Simulation summary

Within revTPSS, WMo2C3 (P-6m2) is found to have a near-Fermi-level density of states (DOS, window half-width ≈ 0.2 eV) of 0.194 states/eV per atom.

Within PBE, Ba3SrBi2 (Immm) (+0.75% biaxial strain in the (010) plane) is found to have a near-Fermi-level density of states (DOS, window half-width ≈ 0.2 eV) of 0.466 states/eV per atom, an E(ε) − E(0) of 0.675 meV/atom and a mean in-plane normal stress in the tension-positive convention of 0.351 GPa.

Within AM05, NiAs-type ScTe (P63/mmc) (+3% biaxial strain in the (0001) plane, other dimensions held) is found to have a near-Fermi-level density of states (DOS, window half-width ≈ 0.2 eV) of 0.811 states/eV per atom, an E(ε) − E(0) of 17.03 meV/atom and a mean in-plane normal stress in the tension-positive convention of 3.483 GPa.

Within r²SCAN, Li2InPb (Fm-3m) (+2% biaxial strain in the (001) plane) (remark: doubtful: the k-mesh, or the interpolation on it, may be too coarse) is found to have a near-Fermi-level density of states (DOS, window half-width ≈ 0.2 eV) of 0.315 states/eV per atom and a ⟨vF⟩ of 11.62 10⁵ m/s.

B2 MgAu (Pm-3m) (at 10 GPa) was studied in AM05, where its near-Fermi-level density of states (DOS, window half-width ≈ 0.2 eV) equals 0.260 states/eV per atom and its ⟨vF⟩ equals 13.93 10⁵ m/s.

Within PBE, PrAlSn (I41md) is found to have a near-Fermi-level density of states (DOS, window half-width ≈ 0.2 eV) of 2.194 states/eV per atom, a spin polarisation of the electronic states near the Fermi level of 82.71 % and a maximum local spin moment of 2.139 μ_B.

Within WC, AgCu2Al (Cmmm) is found to have a near-Fermi-level density of states (DOS, window half-width ≈ 0.2 eV) of 0.288 states/eV per atom and a ⟨vF⟩ of 9.759 10⁵ m/s.

AuCuSnIn (P3m1) was studied in PBE (remark: doubtful: the k-mesh, or the interpolation on it, may be too coarse), where its near-Fermi-level density of states (DOS, window half-width ≈ 0.2 eV) equals 0.367 states/eV per atom and its ⟨vF⟩ equals 10.15 10⁵ m/s.

HfSnSe4 (Cmmm) (on the lattice of TiSnSe4) was studied in LDA, where its near-Fermi-level density of states (DOS, window half-width ≈ 0.2 eV) equals 0.197 states/eV per atom.

sudburyite (PdSb) (P63/mmc) was studied in LDA, where its near-Fermi-level density of states (DOS, window half-width ≈ 0.2 eV) equals 0.466 states/eV per atom and its ⟨vF⟩ equals 7.749 10⁵ m/s.

hcp Fe (P63/mmc) (-3% uniaxial strain along [11-20]) was studied in PBE (remark: doubtful), where its near-Fermi-level density of states (DOS, window half-width ≈ 0.2 eV) equals 1.269 states/eV per atom, its ⟨vF⟩ equals 3.634 10⁵ m/s, its E(ε) − E(0) equals 14.93 meV/atom and its uniaxial stress (tension positive) equals -15.88 GPa.

Ta3TiC4 (Pmmm) was studied in LAK (remark: doubtful: the k-mesh, or the interpolation on it, may be too coarse), where its near-Fermi-level density of states (DOS, window half-width ≈ 0.2 eV) equals 0.310 states/eV per atom.

Pd3Ni3GeSi2 (P-6) (+2.4% biaxial strain in the (0001) plane) was studied in r²SCAN, where its near-Fermi-level density of states (DOS, window half-width ≈ 0.2 eV) equals 0.229 states/eV per atom.

Ge3Sn (P-4m2) was studied in TPSS, where its near-Fermi-level density of states (DOS, window half-width ≈ 0.2 eV) equals 0.058 states/eV per atom.

Within PBE, TiNiGeSi (Pm) is found to have a near-Fermi-level density of states (DOS, window half-width ≈ 0.2 eV) of 0.605 states/eV per atom.

Within LDA, Sr2Pd2Zn (C2/c) is found to have a near-Fermi-level density of states (DOS, window half-width ≈ 0.2 eV) of 0.427 states/eV per atom.

Within PBE, IrRuSi2 (Pmn21) (on the lattice of IrNiSi2) is found to have a near-Fermi-level density of states (DOS, window half-width ≈ 0.2 eV) of 0.711 states/eV per atom.

Within PBEsol, TaVCo4 (F-43m) is found to have a near-Fermi-level density of states (DOS, window half-width ≈ 0.2 eV) of 1.749 states/eV per atom, a spin polarisation of the electronic states near the Fermi level of -2.64 % and a maximum local spin moment of 0.166 μ_B.

Within optB86b-vdW, Nb (Fm-3m) is found to have a near-Fermi-level density of states (DOS, window half-width ≈ 0.2 eV) of 1.547 states/eV per atom and a ⟨vF⟩ of 4.845 10⁵ m/s.

TiPtSi (F222) was studied in PBE, where its near-Fermi-level density of states (DOS, window half-width ≈ 0.2 eV) equals 0.861 states/eV per atom.

RuIr3Ni2 (P3m1) was studied in PBEsol, where its near-Fermi-level density of states (DOS, window half-width ≈ 0.2 eV) equals 1.285 states/eV per atom.

YRe2SiC (Cmcm) (+1.5% uniaxial strain along [001], other dimensions held) was studied in r²SCAN, where its near-Fermi-level density of states (DOS, window half-width ≈ 0.2 eV) equals 0.449 states/eV per atom, its E(ε) − E(0) equals 3.640 meV/atom and its uniaxial stress (tension positive) equals 4.929 GPa.

RbC8 (P6/mmm) (-2% biaxial strain in the (0001) plane) was studied in PBEsol, where its near-Fermi-level density of states (DOS, window half-width ≈ 0.2 eV) equals 0.231 states/eV per atom and its mean in-plane normal stress in the tension-positive convention equals -14.58 GPa.

Within PBE, Ca2ZrFeO6 (Fm-3m) (on the lattice of Sr2ZrFeO6) is found to have a near-Fermi-level density of states (DOS, window half-width ≈ 0.2 eV) of 0.370 states/eV per atom, a spin polarisation of the electronic states near the Fermi level of -100 % and a maximum local spin moment of 1.692 μ_B.

Within r²SCAN, face-centered cubic Pt is found to have a near-Fermi-level density of states (DOS, window half-width ≈ 0.2 eV) of 1.742 states/eV per atom, a ⟨vF⟩ of 4.293 10⁵ m/s, a Hill shear modulus of 55.32 GPa, a modulus of elasticity (Hill average) of 155.4 GPa, an elastic stiffness c11 of 332.2 GPa and an elastic stiffness c12 of 242.4 GPa. Measurements on it find a shear modulus of 61 GPa (polycrystal, 291 K, pure, cast), a Young's modulus of 173 GPa (293 K, 99.9% Pt), a C11 of 346.7 GPa (single crystal, 300 K) and a C12 of 250.7 GPa (single crystal, 300 K).

HfTi3C3N (R3m) (-1.5% biaxial strain in the (0001) plane, other dimensions held) was studied in LAK, where its near-Fermi-level density of states (DOS, window half-width ≈ 0.2 eV) equals 0.158 states/eV per atom.

Within rev-vdW-DF2, WReSe4 (P-6m2) is found to have a near-Fermi-level density of states (DOS, window half-width ≈ 0.2 eV) of 0.628 states/eV per atom.

K2TeBrF6 (Fm-3m) was studied in PBEsol, where its near-Fermi-level density of states (DOS, window half-width ≈ 0.2 eV) equals 0.382 states/eV per atom.

Within LDA, Ge2SiC (P-6m2) is found to have a near-Fermi-level density of states (DOS, window half-width ≈ 0.2 eV) of 0.204 states/eV per atom and a ⟨vF⟩ of 3.490 10⁵ m/s.

Ta4NbC5 (R-3m) was studied in PBE, where its near-Fermi-level density of states (DOS, window half-width ≈ 0.2 eV) equals 0.355 states/eV per atom.

WCu (R-3m) (on the lattice of TiCu) was studied in PBEsol, where its near-Fermi-level density of states (DOS, window half-width ≈ 0.2 eV) equals 0.596 states/eV per atom and its ⟨vF⟩ equals 5.825 10⁵ m/s.

Within WC, B2 AuZn (Pm-3m) is found to have a near-Fermi-level density of states (DOS, window half-width ≈ 0.2 eV) of 0.238 states/eV per atom and a ⟨vF⟩ of 14.57 10⁵ m/s.